Simulation summary

Within r²SCAN, AuP (Imma) (at 600 K) is found to have a κ_L along a of 5.6 W/m·K, a lattice contribution to the b-axis thermal conductivity of 9.0 W/m·K and a lattice thermal conductivity κ_l in the c direction of 3.1 W/m·K.

Within r²SCAN, stannite HgCu2GeS4 (I-42m) (T/K = 300) is found to have a κ_L along a of 2.0 W/m·K, a lattice contribution to the b-axis thermal conductivity of 2.0 W/m·K and a lattice thermal conductivity κ_l in the c direction of 1.1 W/m·K.

Within r2SCAN+U, spinel Mn2ZnO4 (T/K = 300) is found to have a κ_L along a of 22 W/m·K, a lattice contribution to the b-axis thermal conductivity of 22 W/m·K and a lattice thermal conductivity κ_l in the c direction of 14 W/m·K.

monoclinic UBa2Cs2S6 (C2/m) (T/K = 600) was studied in r2SCAN+rVV10, where its lattice contribution to the thermal conductivity equals 0.63 W/m·K, its lattice contribution to thermal conductivity in the isotopically pure limit equals 0.64 W/m·K, its phonon thermal conductivity for a grain size of 100 nm equals 0.56 W/m·K, its phononic thermal diffusivity equals 0.56 mm²/s, its constant-volume volumetric heat capacity ρc_v equals 1.14 MJ/(m³ K) and its anharmonic phonon line width in % of frequency (heat-capacity-weighted average) equals 6.4.

Within r²SCAN, monoclinic CdMgS2 (Cm) (T/K = 300) is found to have a lattice contribution to the thermal conductivity of 8.1 W/m·K, a lattice contribution to thermal conductivity in the isotopically pure limit of 8.3 W/m·K, a phonon thermal conductivity for a grain size of 100 nm of 3.9 W/m·K, a phononic thermal diffusivity of 5.2 mm²/s, a constant-volume volumetric heat capacity ρc_v of 1.56 MJ/(m³ K) and an anharmonic phonon line width in % of frequency (heat-capacity-weighted average) of 1.3.

Within r²SCAN, bcc W (T/K = 600) (remark: metallic, and in good metals electrons carry most of the heat; by r2SCAN, their part is 140 W/(m K) at 300 K; the lattice part leaves out scattering by electrons, so may be too high) is found to have a lattice contribution to the thermal conductivity of 88 W/m·K, a lattice contribution to thermal conductivity in the isotopically pure limit of 100 W/m·K, a phonon thermal conductivity for a grain size of 100 nm of 45 W/m·K, a phononic thermal diffusivity of 34 mm²/s, a constant-volume volumetric heat capacity ρc_v of 2.57 MJ/(m³ K) and an anharmonic phonon line width in % of frequency (heat-capacity-weighted average) of 0.17.

BaAlH5 (Pna21) (at 300 K) was studied in r²SCAN, where its κ_L along a equals 2.2 W/m·K, its lattice contribution to the b-axis thermal conductivity equals 2.1 W/m·K and its lattice thermal conductivity κ_l in the c direction equals 2.8 W/m·K.

Within r²SCAN, tetragonal NbP (I41md) (T/K = 300) (remark: metallic, and in good metals electrons carry most of the heat; the lattice part leaves out scattering by electrons, so may be too high) is found to have a lattice contribution to the thermal conductivity of 51 W/m·K, a lattice contribution to thermal conductivity in the isotopically pure limit of 51 W/m·K, a phonon thermal conductivity for a grain size of 100 nm of 23 W/m·K, a phononic thermal diffusivity of 23 mm²/s, a constant-volume volumetric heat capacity ρc_v of 2.23 MJ/(m³ K) and an anharmonic phonon line width in % of frequency (heat-capacity-weighted average) of 0.23.

monoclinic Cu3O2F2 (P21/c) (T/K = 300) was studied in r²SCAN, where its κ_L along a equals 4.6 W/m·K, its lattice contribution to the b-axis thermal conductivity equals 3.7 W/m·K and its lattice thermal conductivity κ_l in the c direction equals 3.3 W/m·K.

orthorhombic Ga2SrTe4 (Cccm) (T/K = 300) was studied in r2SCAN+rVV10, where its lattice contribution to the thermal conductivity equals 1.9 W/m·K, its lattice contribution to thermal conductivity in the isotopically pure limit equals 1.9 W/m·K, its phonon thermal conductivity for a grain size of 100 nm equals 1.3 W/m·K, its phononic thermal diffusivity equals 1.5 mm²/s, its constant-volume volumetric heat capacity ρc_v equals 1.22 MJ/(m³ K) and its anharmonic phonon line width in % of frequency (heat-capacity-weighted average) equals 1.4.

orthorhombic AuCsS (Cmcm) (T/K = 300) was studied in r2SCAN+rVV10, where its lattice contribution to the thermal conductivity equals 1.2 W/m·K, its lattice contribution to thermal conductivity in the isotopically pure limit equals 1.2 W/m·K, its phonon thermal conductivity for a grain size of 100 nm equals 1.0 W/m·K, its phononic thermal diffusivity equals 0.95 mm²/s, its constant-volume volumetric heat capacity ρc_v equals 1.22 MJ/(m³ K) and its anharmonic phonon line width in % of frequency (heat-capacity-weighted average) equals 3.7.

tetragonal Al2CuAgTe4 (I-42m) (T/K = 300) was studied in r2SCAN+rVV10, where its lattice contribution to the thermal conductivity equals 3.9 W/m·K, its lattice contribution to thermal conductivity in the isotopically pure limit equals 3.9 W/m·K, its phonon thermal conductivity for a grain size of 100 nm equals 2.2 W/m·K, its phononic thermal diffusivity equals 2.8 mm²/s, its constant-volume volumetric heat capacity ρc_v equals 1.37 MJ/(m³ K) and its anharmonic phonon line width in % of frequency (heat-capacity-weighted average) equals 1.8.

Within r²SCAN, trigonal Pr2O2Se (P-3m1) (T/K = 300) is found to have a lattice contribution to the thermal conductivity of 13 W/m·K, a lattice contribution to thermal conductivity in the isotopically pure limit of 14 W/m·K, a phonon thermal conductivity for a grain size of 100 nm of 8.1 W/m·K, a phononic thermal diffusivity of 7.3 mm²/s, a constant-volume volumetric heat capacity ρc_v of 1.81 MJ/(m³ K) and an anharmonic phonon line width in % of frequency (heat-capacity-weighted average) of 1.3.

Within r2SCAN+rVV10, rhombohedral SnInTe (R-3m) (T/K = 300) is found to have a κ_L along a of 6.0 W/m·K, a lattice contribution to the b-axis thermal conductivity of 6.0 W/m·K and a lattice thermal conductivity κ_l in the c direction of 1.3 W/m·K.

ZnFeSi2O6 (C2/c) (at 300 K) was studied in r2SCAN+U, where its κ_L along a equals 4.1 W/m·K, its lattice contribution to the b-axis thermal conductivity equals 3.9 W/m·K and its lattice thermal conductivity κ_l in the c direction equals 7.0 W/m·K.

Within r²SCAN, LiSr2CoN2 (P42/mnm) (at 600 K) is found to have a lattice contribution to the thermal conductivity of 4.2 W/m·K, a lattice contribution to thermal conductivity in the isotopically pure limit of 4.2 W/m·K, a phonon thermal conductivity for a grain size of 100 nm of 3.3 W/m·K, a phononic thermal diffusivity of 1.9 mm²/s, a constant-volume volumetric heat capacity ρc_v of 2.23 MJ/(m³ K) and an anharmonic phonon line width in % of frequency (heat-capacity-weighted average) of 4.3.

Within r²SCAN, orthorhombic Ho2SiO4S (Pbcm) (T/K = 300) is found to have a κ_L along a of 2.9 W/m·K, a lattice contribution to the b-axis thermal conductivity of 5.0 W/m·K and a lattice thermal conductivity κ_l in the c direction of 2.6 W/m·K.

Within r2SCAN+U, CrZrTaO6 (P42nm) (at 600 K) is found to have a lattice contribution to the thermal conductivity of 4.4 W/m·K, a lattice contribution to thermal conductivity in the isotopically pure limit of 4.5 W/m·K, a phonon thermal conductivity for a grain size of 100 nm of 3.4 W/m·K, a phononic thermal diffusivity of 1.3 mm²/s, a constant-volume volumetric heat capacity ρc_v of 3.31 MJ/(m³ K) and an anharmonic phonon line width in % of frequency (heat-capacity-weighted average) of 4.7.

monoclinic IrAgF5 (C2/c) (T/K = 300) was studied in r²SCAN, where its lattice contribution to the thermal conductivity equals 0.99 W/m·K, its lattice contribution to thermal conductivity in the isotopically pure limit equals 0.99 W/m·K, its phonon thermal conductivity for a grain size of 100 nm equals 0.92 W/m·K, its phononic thermal diffusivity equals 0.45 mm²/s, its constant-volume volumetric heat capacity ρc_v equals 2.22 MJ/(m³ K) and its anharmonic phonon line width in % of frequency (heat-capacity-weighted average) equals 7.9.

Within r²SCAN, trigonal SnPdF6 (P-31c) (T/K = 300) is found to have a κ_L along a of 3.5 W/m·K, a lattice contribution to the b-axis thermal conductivity of 3.5 W/m·K and a lattice thermal conductivity κ_l in the c direction of 5.5 W/m·K.

Ta3B4 (Immm) (at 600 K) was studied in r²SCAN (remark: metallic, and in good metals electrons carry most of the heat; by r2SCAN, their part is 76 W/(m K) at 300 K; the lattice part leaves out scattering by electrons, so may be too high), where its lattice contribution to the thermal conductivity equals 20 W/m·K, its lattice contribution to thermal conductivity in the isotopically pure limit equals 20 W/m·K, its phonon thermal conductivity for a grain size of 100 nm equals 13 W/m·K, its phononic thermal diffusivity equals 5.5 mm²/s, its constant-volume volumetric heat capacity ρc_v equals 3.63 MJ/(m³ K) and its anharmonic phonon line width in % of frequency (heat-capacity-weighted average) equals 1.3.

tetragonal CaLi2GeO4 (I-42m) (T/K = 300) was studied in r²SCAN, where its lattice contribution to the thermal conductivity equals 7.5 W/m·K, its lattice contribution to thermal conductivity in the isotopically pure limit equals 7.7 W/m·K, its phonon thermal conductivity for a grain size of 100 nm equals 5.8 W/m·K, its phononic thermal diffusivity equals 2.7 mm²/s, its constant-volume volumetric heat capacity ρc_v equals 2.81 MJ/(m³ K) and its anharmonic phonon line width in % of frequency (heat-capacity-weighted average) equals 1.9.

Within r2SCAN+rVV10, BaIn2Te2S2 (Cccm) (at 300 K) is found to have a κ_L along a of 2.1 W/m·K, a lattice contribution to the b-axis thermal conductivity of 1.1 W/m·K and a lattice thermal conductivity κ_l in the c direction of 0.99 W/m·K.

Within r²SCAN, triclinic W2Ca2SrBa3O12 (P1) (T/K = 300) is found to have a lattice contribution to the thermal conductivity of 1.1 W/m·K, a lattice contribution to thermal conductivity in the isotopically pure limit of 1.1 W/m·K, a phonon thermal conductivity for a grain size of 100 nm of 1.0 W/m·K, a phononic thermal diffusivity of 0.48 mm²/s, a constant-volume volumetric heat capacity ρc_v of 2.31 MJ/(m³ K) and an anharmonic phonon line width in % of frequency (heat-capacity-weighted average) of 6.1.

orthorhombic MnMgO3 (Pnma) (T/K = 600) was studied in r2SCAN+U, where its κ_L along a equals 3.8 W/m·K, its lattice contribution to the b-axis thermal conductivity equals 4.3 W/m·K and its lattice thermal conductivity κ_l in the c direction equals 3.6 W/m·K.

tetragonal CdBeSi2P4 (I-4) (T/K = 600) was studied in r²SCAN, where its κ_L along a equals 9.0 W/m·K, its lattice contribution to the b-axis thermal conductivity equals 9.0 W/m·K and its lattice thermal conductivity κ_l in the c direction equals 8.5 W/m·K.

rhombohedral SnBi2SrS6 (R3) (T/K = 300) was studied in r2SCAN+rVV10, where its lattice contribution to the thermal conductivity equals 1.3 W/m·K, its lattice contribution to thermal conductivity in the isotopically pure limit equals 1.3 W/m·K, its phonon thermal conductivity for a grain size of 100 nm equals 1.1 W/m·K, its phononic thermal diffusivity equals 0.90 mm²/s, its constant-volume volumetric heat capacity ρc_v equals 1.47 MJ/(m³ K) and its anharmonic phonon line width in % of frequency (heat-capacity-weighted average) equals 4.8.

Within r2SCAN+U, triclinic Fe4DyBaO7 (P1) (T/K = 300) is found to have a κ_L along a of 1.0 W/m·K, a lattice contribution to the b-axis thermal conductivity of 1.4 W/m·K and a lattice thermal conductivity κ_l in the c direction of 1.2 W/m·K.

Within r2SCAN+U, rhombohedral WNiMg2O6 (R3) (T/K = 600) is found to have a κ_L along a of 3.5 W/m·K, a lattice contribution to the b-axis thermal conductivity of 3.5 W/m·K and a lattice thermal conductivity κ_l in the c direction of 3.4 W/m·K.

MgMnAsO6 (P-31c) (at 300 K) was studied in r2SCAN+U (remark: metallic, and in good metals electrons carry most of the heat; the lattice part leaves out scattering by electrons, so may be too high), where its κ_L along a equals 10 W/m·K, its lattice contribution to the b-axis thermal conductivity equals 10 W/m·K and its lattice thermal conductivity κ_l in the c direction equals 4.7 W/m·K.

tetragonal TbSF (P4/nmm) (T/K = 300) was studied in r²SCAN, where its lattice contribution to the thermal conductivity equals 5.3 W/m·K, its lattice contribution to thermal conductivity in the isotopically pure limit equals 5.3 W/m·K, its phonon thermal conductivity for a grain size of 100 nm equals 3.8 W/m·K, its phononic thermal diffusivity equals 2.3 mm²/s, its constant-volume volumetric heat capacity ρc_v equals 2.29 MJ/(m³ K) and its anharmonic phonon line width in % of frequency (heat-capacity-weighted average) equals 2.4.

Within r²SCAN, orthorhombic MgSe2 (Pnnm) (T/K = 300) is found to have a lattice contribution to the thermal conductivity of 6.7 W/m·K, a lattice contribution to thermal conductivity in the isotopically pure limit of 7.1 W/m·K, a phonon thermal conductivity for a grain size of 100 nm of 4.7 W/m·K, a phononic thermal diffusivity of 4.0 mm²/s, a constant-volume volumetric heat capacity ρc_v of 1.67 MJ/(m³ K) and an anharmonic phonon line width in % of frequency (heat-capacity-weighted average) of 1.7.